- compacted SiO2 glass, one CO2 molecule, at one cell's bottleneck, in a ring of 10 Si and 10 O atoms, centred 1.97 Å from the nearest atom of the undisturbed glass, closest contact O to O 2.47 Å, at the transition state: r2SCAN+rVV10 (remark: the glass is a bond-switching model) highest harmonic vibrational wavenumber of the guest in the rigid glass 2460 cm-1, 2nd highest guest harmonic frequency in the frozen-host approximation 1380 cm-1, ω_harm of the guest (3rd highest mode, fixed host) 610 cm-1, rigid-host harmonic frequency ω of guest mode 4 (in descending order of frequency) 590 cm-1, rigid-host harmonic frequency ω of guest mode 5 (in descending order of frequency) 310 cm-1, rigid-host harmonic frequency ω of guest mode 6 (in descending order of frequency) 280 cm-1
- porous organosilicate glass (SiCOH) with a CH3:Si ratio of 2:3 (Si27C18O45H54 model), one CO2 molecule, energetically preferred site in one glass model, centered 2.5 Å from the nearest atom of the unperturbed network, closest approach C–H at 2.78 Å, guest at rest: r2SCAN+rVV10 (remark: the glass is a bond-switching model) rigid-host harmonic frequency ω of guest mode 7 (in descending order of frequency) 70 cm-1, rigid-host harmonic frequency ω of guest mode 8 (in descending order of frequency) 40 cm-1, rigid-host harmonic frequency ω of guest mode 9 (in descending order of frequency) 40 cm-1